Calculated properties

Within r2SCAN+rVV10, initially bare α-MoO3(010), after replacing 0.8 O per nm² by S (periodic surface cell, 1.29 nm² in area) (remark: from a provisional projection; the slab may be too thin) is found to have a mean S-Mo ICOHP (added S bonded to 1 Mo) of -8.02 eV and a mean S-Mo bond order ICOBI (added S bonded to 1 Mo) of 2.06.